First-principles data

Sr5Si3 in I4/mcm, holes; r2SCAN + SOC (remark: The undoped crystal's own electrons and holes change the coefficient by 10 μV/K or more up to 10²¹ per cm³ at 300 K, up to 10²¹ at 600 K and up to 10²¹ at 900 K, and the second set's often at heavier doping and lower temperature too. Those values hang on the overlap, and on giving electrons and holes the same relaxation time. r2SCAN can close a real gap. HSE06 gives these bands no gap); thermoelectric power at 600 K and a carrier density of 1e+18 cm⁻³ 10 μV/K; thermoelectric power at 600 K and a carrier density of 1e+19 cm⁻³ 10 μV/K; thermoelectric power at 600 K and a carrier density of 1e+20 cm⁻³ 11 μV/K; thermoelectric power at 600 K and a carrier density of 1e+21 cm⁻³ 12 μV/K
triclinic GeAs2O7 in #2, temp. 600 K; r2SCAN meta-GGA; cubic anharmonic force as a percentage of the harmonic force at classical thermal displacements 20; four-phonon scattering as a percentage of all scattering of heat-carrying phonons 24; percentage contribution of tunneling to thermal conductivity 17
orthorhombic MgZn2O3 in #44; r2SCAN meta-GGA; formation energy -2.04 eV atom⁻¹
monoclinic Al7BN8 in #8; r2SCAN meta-GGA; centre wavenumber of the strongest Raman band 424 1/cm; percentage contribution of the strongest mode to the total integrated Raman intensity 13; scattering efficiency of the strongest Raman-active phonon 36 ×10⁻⁹ per cm per sr; total Raman scattering efficiency 270 ×10⁻⁹ per cm per sr; average ion-clamped dielectric constant 4.34
trigonal La2Pd6Zn in #164; r2SCAN meta-GGA; plasma energy ħω_p along a 3.1 eV; Drude plasma energy ħω_p in the c direction 4.9 eV
half-Heusler ScNiBi; r2SCAN meta-GGA (remark: may be too low, without LO-TO splitting); largest phonon frequency in the Brillouin zone 243 1/cm
orthorhombic LiB13C2 in #74, temp. 600 K; r2SCAN meta-GGA; lattice thermal conductivity along the a axis within a single 100 nm grain 9.3 W/(m·K); κL ∥ b (within one 100 nm grain) 7.0 W/(m·K); intragranular κ_lat along the c axis (grain size 100 nm) 8.6 W/(m·K)
orthorhombic ZnBeS2 in #33; r2SCAN meta-GGA; r.m.s. amplitude of vibration of sulfur parallel to the a axis at 298 K 0.079 Å; r.m.s. amplitude of vibration of sulfur parallel to the b axis at 298 K 0.079 Å; u_rms of S along c at 298 K 0.077 Å
rhombohedral Sr3US6 in #167, temp. 300 K; r2SCAN+rVV10; cutoff frequency for 50% of the phonon heat transport in 100 nm grains 48 1/cm; cutoff frequency for 90% of the phonon heat transport in 100 nm grains 290 1/cm
Na2Ge2S5 in Cmcm; r2SCAN meta-GGA (remark: without LO-TO splitting); highest phonon wavenumber at q = 0 (without LO–TO splitting) 457 1/cm
orthorhombic Ca5VN5 in #57, temp. 600 K; r2SCAN meta-GGA; cubic anharmonic force as a percentage of the harmonic force at classical thermal displacements 19; four-phonon scattering as a percentage of all scattering of heat-carrying phonons 10; percentage contribution of tunneling to thermal conductivity 32
triclinic InSnVF6 in #1; r2SCAN+U+rVV10 and HSE06; optical permittivity ε_opt 3.22; lattice contribution to the permittivity ε_latt 14.7; refractive index n 1.79; birefringence magnitude 0.109; below-gap reflectance 0.081; electronic polarizability 14.3 Å³ per formula unit
monoclinic Na5AmO6 in #12; r2SCAN meta-GGA (remark: without LO-TO splitting); highest phonon wavenumber at q = 0 (without LO–TO splitting) 657 1/cm
hexagonal BaNi2Al9 in #191; r2SCAN meta-GGA; rms vibrational amplitude of barium along a single axis at T = 298 K 0.106 Å; rms vibrational amplitude of nickel along a single axis at T = 298 K 0.070 Å; rms vibrational amplitude of aluminum along a single axis at T = 298 K 0.091 Å
monoclinic LiInP2O7 in #4; r2SCAN meta-GGA; powder SHG coefficient 0.17 pm/V; largest nonlinear optical coefficient d with fundamental and second harmonic polarised in the same direction 0.23 pm/V; Miller's ratio 0.041 pm/V
high-temperature clinoenstatite (MgSiO3) in #15, temp. 300 K; r2SCAN meta-GGA; median mean free path of heat carriers 36 nm; v_median of heat-carrying phonons 4.3 km/s; median relaxation time of heat-carrying phonons 6.7 ps
tetragonal LaFeGe3 in #107; r2SCAN meta-GGA; combined compliance S11 + S12 (0 K) 6.35 1/TPa; s13(0 K) -2.20 1/TPa; s33(0 K) 8.44 1/TPa
HgZn2Se3 in Cc; r2SCAN+rVV10; formation energy -0.62 eV atom⁻¹
rhombohedral VSiF6 in #148, temp. 600 K; r2SCAN+U; cutoff frequency for 50% of the phonon heat transport in 100 nm grains 75 1/cm; cutoff frequency for 90% of the phonon heat transport in 100 nm grains 273 1/cm
monoclinic Cu2In2Te3S in #5; r2SCAN+rVV10 and r2SCAN (remark: signs depend on the cell's orientation); e14 0.03 C m⁻²; e16 -0.04 C m⁻²; e21 0.06 C m⁻²; e22 0.06 C m⁻²; e23 0.09 C m⁻²; e25 0.00 C m⁻²
triclinic BaAsO3 in #1; r2SCAN meta-GGA (remark: signs depend on the cell's orientation); e31 -0.17 C m⁻²; e32 -0.29 C m⁻²; e33 -0.32 C m⁻²; e34 -0.12 C m⁻²; e35 -0.04 C m⁻²; e36 0.29 C m⁻²
tetragonal DyNi2B2C in #139; r2SCAN meta-GGA; unscreened plasma energy ħω_pl 4.8 eV; rms Fermi velocity 0.40 ×10⁶ m/s; total density of states at EF (spin up + spin down) 0.60 per eV per atom; electron-phonon coupling parameter λep 0.71; transport electron-phonon coupling constant 0.81; phonon energy at 50% of the integrated transport EPC strength λtr 20 meV
Zn2Si2AsP3 in C2; r2SCAN meta-GGA; r.m.s. amplitude of vibration of zinc parallel to the a axis at 298 K 0.095 Å; r.m.s. amplitude of vibration of zinc parallel to the b axis at 298 K 0.094 Å; u_rms of Zn along c at 298 K 0.093 Å; r.m.s. amplitude of vibration of silicon parallel to the a axis at 298 K 0.076 Å; r.m.s. amplitude of vibration of silicon parallel to the b axis at 298 K 0.078 Å; u_rms of Si along c at 298 K 0.078 Å
monoclinic Sr3B2Se6 in #15, temp. 300 K; r2SCAN+rVV10; lattice thermal conductivity along the a axis within a single 100 nm grain 1.1 W/(m·K); κL ∥ b (within one 100 nm grain) 0.97 W/(m·K); intragranular κ_lat along the c axis (grain size 100 nm) 0.81 W/(m·K)